Computed values

Task: estimate the HSE06 result for Al-site C adjacent to O-site F in alpha-Al2O3 (R-3c, no. 167) (charge +3, spin 1/2, about C1 symmetry, nucleus: C with 3 O at 1.29 to 1.30 Å, part of the defect, 2.85 Å from the atom with the most spin).
Answer: principal ¹³C hyperfine value (smallest in size) -0.86 MHz, principal ¹³C hyperfine value (middle in size) -0.91 MHz, principal ¹³C hyperfine value (largest in size) 1.55 MHz and core-polarization part of the isotropic ¹³C hyperfine coupling -0.10 MHz

Task: estimate the HSE06 result for a substitutional O impurity adjacent to a substitutional Sn impurity in diamond (C) (charge -1, spin 1/2, about C1 symmetry, nucleus: C with 3 C at 1.48 to 1.54 Å and 1 Sn at 2.22 Å, 2.97 Å from the atom with the most spin).
Answer: principal ¹³C hyperfine value (smallest in size) 20.7 MHz, principal ¹³C hyperfine value (middle in size) 21.1 MHz, principal ¹³C hyperfine value (largest in size) 35.2 MHz and core-polarization part of the isotropic ¹³C hyperfine coupling -4.76 MHz

Q: What does HSE06 give for Si-site P adjacent to Si-site vanadium in 4H-SiC (4H polytype, charge +1, spin 1/2, on the quasi-cubic site of Si and the quasi-cubic site of Si, about C1 symmetry, nucleus: C with 3 Si at 1.87 to 1.88 Å and 1 V at 1.98 Å, 1.98 Å from the atom with the most spin)?
A: The principal ¹³C hyperfine value (smallest in size) is -18.0 MHz, the principal ¹³C hyperfine value (middle in size) is -20.1 MHz, the principal ¹³C hyperfine value (largest in size) is -21.8 MHz and the core-polarization part of the isotropic ¹³C hyperfine coupling is 3.23 MHz.

Task: estimate the HSE06 result for antisite B on the N sublattice adjacent to N-site C in h-BN (P6_3/mmc, no. 194) (at the measured lattice, charge 0, spin 1/2, about C1 symmetry, nucleus: C with 4 B at 1.50 to 1.87 Å, part of the defect, 1.87 Å from the atom with the most spin).
Answer: principal ¹³C hyperfine value (smallest in size) 2.36 MHz, principal ¹³C hyperfine value (middle in size) 3.92 MHz, principal ¹³C hyperfine value (largest in size) 31.0 MHz and core-polarization part of the isotropic ¹³C hyperfine coupling -8.82 MHz